Simulation summary

[DFT-LDA] Mo1 O4 Zn1 [I4_1/a]: ΔH_f = -1.94 eV per atom; vs expt.: Mo1 O4 Zn1 (P-1): formation enthalpy -1139.7 kJ/mol
[r2SCAN meta-GGA] PdZnIn4 [P4/mmm]: lattice parameter a = 4.538 Å, cell length c = 6.511 Å, mass per unit volume = 7.816 g/cm^3, nearest-neighbor distance averaged over all atoms = 2.779 Å